Computed values

Q: What does DD-r2SCAN give for Tc$_{\mathrm{Ti}}$ in rutile TiO$_2$ (spin state with total moment 2 μB for defect charge +1 and 3 μB for defect charge 0) (remark: depends on the cell's size; the host also self-traps holes; such values missed their lab check)?
A: The luminescence band width at 0 K for capture of a hole by the defect with charge 0 is 0.42 eV.

Q: What does DD-r2SCAN give for Mn$_{\mathrm{Zr}}$ in baddeleyite (ZrO$_2$) (spin state with total moment 3 μB for defect charge 0 and 4 μB for defect charge -1) (remark: such values missed their lab check)?
A: The vertical emission energy for radiative capture of an electron by the defect in charge state 0 is 2.42 eV and the vertical photoionisation energy for electron release from charge state -1 is 5.09 eV.

Q: What does HISS give for V$_{\mathrm{Ga}}$–Mg$_{\mathrm{Ga}}$ in GaN (net spin moment: 2 μB for charge 0, 3 μB for charge -1, metastable defect configuration for charge 0) (remark: may be a broken-symmetry spin state; the spin is unsure; the carrier changes its orbital on the way; from an extrapolated curve; such barriers missed their lab check, and real ones can be far lower)?
A: The classical activation energy for hole capture at charge -1, from the CC diagram is 0.30 eV.

Q: What does PBEsol ΔSCF on HSE06 geometries give for an O atom (bonded to 1 Si at 1.63 Å and 1 Hf at 2.07 Å with an angle of 137°; 3.6 Å from the defect's centre; 0.9 Å into the amorphous HfO2 from the interface) at a Si dangling bond (backed by three Si) with added Cl (charge 0; at the interface) in a stack of HfO2 on Si(001) (remark: atoms' shifts narrowly missed their lab check; one small model of the interface)?
A: The O 1s CLS vs. the same atom with the defect absent is -0.37 eV, the initial-state component of the O 1s CLS vs. the same atom in the defect-free cell is -0.40 eV and the final-state term of ΔE$_B$(O 1s) relative to the same atom in the defect-free model is 0.03 eV.